- In2Te5 in I4/m: r²SCAN+rVV10 NN In–Te separation 2.83 Å, shortest Te–Te bond length 3.04 Å
- Zr4GaC2 in No. 63: r²SCAN dν/dP of the highest-wavenumber mode 4.1 cm-1/GPa, Gruneisen parameter of the highest phonon mode 1.17, lowest mode Grüneisen constant from 50 cm-1 upwards 0.77, bulk modulus 159 GPa
- La2Si4CN6 in No. 62, electrons as charge carriers: HSE06 + SOC thermopower S with 1e+18 carriers/cm³ at 600 K -633 μV/K, thermopower S with 1e+19 carriers/cm³ at 600 K -436 μV/K, thermopower S with 1e+20 carriers/cm³ at 600 K -243 μV/K, thermopower S with 1e+21 carriers/cm³ at 600 K -75 μV/K
- TlBiSe2 in R-3m, at 300 K: r²SCAN+rVV10 phonon frequency below which 50% of the heat is carried 28 1/cm, phonon frequency below which 90% of the heat is carried 106 1/cm
- 2H-WS2 in P63/mmc, holes: HSE06 + SOC thermopower S with 1e+18 carriers/cm³ at 900 K 586 μV/K, thermopower S with 1e+19 carriers/cm³ at 900 K 389 μV/K, thermopower S with 1e+20 carriers/cm³ at 900 K 205 μV/K, thermopower S with 1e+21 carriers/cm³ at 900 K 85 μV/K
- NaHoS2 in No. 166, p-type transport: r²SCAN + SOC thermopower S with 1e+18 carriers/cm³ at 900 K 758 μV/K, thermopower S with 1e+19 carriers/cm³ at 900 K 560 μV/K, thermopower S with 1e+20 carriers/cm³ at 900 K 365 μV/K, thermopower S with 1e+21 carriers/cm³ at 900 K 186 μV/K
- PtAlCrO6 in No. 102, 600 K: r²SCAN percentage ratio of third-order to harmonic forces under classical thermal sampling 16, percent 4-phonon contribution to τ⁻¹ of heat-carrying phonons 4, coherence contribution to lattice thermal conductivity in percent 3
- antiperovskite Sr3SnO in No. 221, electrons as charge carriers: r²SCAN + SOC (remark: The undoped crystal's own electrons and holes change the coefficient by 10 μV/K or more up to 10¹⁹ per cm³ at 300 K, up to 10¹⁹ at 600 K and up to 10²⁰ at 900 K, and the second set's often at heavier doping and lower temperature too. Those values, of which some even have their sign reversed, hang on the gap, and on giving electrons and holes the same relaxation time. r2SCAN usually makes a gap too narrow. HSE06 gives these bands no gap) maximum S²σ/τ at 300 K 3.9 ×10¹⁰ W/(m K² s), maximum S²σ/τ at 600 K 10 ×10¹⁰ W/(m K² s), maximum S²σ/τ at 900 K 18 ×10¹⁰ W/(m K² s)